Computed values

With HSE06+D3(BJ), we obtain for β-As2Te3 [R-3m] (+1.6% biaxial strain in the (0001) plane) a calculated Eg^dir of 0.215 eV, a strain energy per atom of 4.118 meV atom⁻¹ and a ⟨σ∥⟩ (tension positive) of 1.569 GPa. Experiment gives unstrained As2Te3 (C2/m) a band gap of 1.0 eV (298 K).